Task: estimate the PET-OMat-S (machine-learned potential) result for Fe₄Ni₃ in C2/m (remark: without LO-TO splitting).
Answer: highest optical phonon frequency at Γ 279 cm^-1